{"formula": "Li2CuGaF6", "sg": "C2/m", "xc": "Hartree-Fock", "calculated smallest valence-to-conduction band gap at the same k-point [eV]": 14.15}
{"formula": "Zr3ScAu4", "sg": "I4mm", "xc": "DFT-r2SCAN", "remark": "doubtful: the cell and its end members may not have kept one structure", "ΔE_mix vs. P4/nmm ZrAu and P4/nmm ScAu [meV/atom]": 14.58}
{"formula": "PtCdAgZn", "sg": "P4mm", "case": "using the PtAuAgZn cell parameters", "xc": "AM05", "remark": "doubtful", "mean carrier speed at the Fermi energy [10⁵ m/s]": 8.354}
{"formula": "ordered CsCuTe0.75Se0.25", "sg": "Cm", "case": "-4.5% strain along [100], no Poisson relaxation", "xc": "DFT-PBEsol", "frequency of the lowest Γ-point optical mode (negative values denote imaginary frequencies) [cm-1]": 14.21, "average high-frequency dielectric constant": 5.047, "polarization-averaged long-wavelength refractive index": 2.247}
{"formula": "MgCd2F6", "sg": "P-31m", "case": "using the MgZn2F6 cell parameters", "xc": "rMS-RPBEl", "calculated electronic band gap [eV]": 4.35}
{"formula": "cadmium sulphide (CdS)", "sg": "P63mc", "case": "at 1.5 GPa", "xc": "DFT-PBEsol", "remark": "doubtful", "average high-frequency dielectric constant": 6.373, "polarization-averaged long-wavelength refractive index": 2.525, "experimental value": "CdS (greenockite, P63mc) at ambient pressure: refractive index 2.5; CdS (hexagonal, P63mc) at ambient pressure: electronic permittivity 5.3 (298 K)"}
{"formula": "ordered Fr3TeSe0.5S0.5", "sg": "P3", "xc": "r²SCAN+rVV10", "directionally averaged hole effective mass (harmonic mean) [mₑ]": 1.186, "ΔE_mix vs. P-6 Fr3TeSe and P-6 Fr3TeS [meV/atom]": 3.407}
{"formula": "ZrZnSi", "sg": "P-6m2", "xc": "AM05", "volume per atom [Å^3/atom]": 16.3}
{"formula": "Ag2HgSnSTe3", "sg": "Cm", "xc": "DFT-HSE06", "volume per atom [Å^3/atom]": 31.5}
{"formula": "Ba4AsBiO", "sg": "I4mm", "xc": "DFT-r2SCAN", "frequency of the lowest Γ-point optical mode (negative values denote imaginary frequencies) [cm-1]": 40.30, "isotropic average of the lattice thermal conductivity tensor at 300 K [W/mK]": 0.751, "phonon thermal conductivity κ_ph in the plane normal to c at 300 K [W/mK]": 0.836, "c-axis lattice thermal conductivity at 300 K [W/mK]": 0.581, "average lattice thermal conductivity of the isotopically pure crystal at 300 K [W/mK]": 0.751}
{"formula": "CsZn4P2As", "sg": "P4/mmm", "xc": "DFT-r2SCAN", "E_f [eV per atom]": -0.40}
{"formula": "La3AlO", "sg": "Pm-3m", "case": "on the lattice of La3SnO", "xc": "DFT-r2SCAN", "remark": "doubtful", "D(E) averaged from about 0.2 eV below to about 0.2 eV above E_F [states/eV per atom]": 0.604}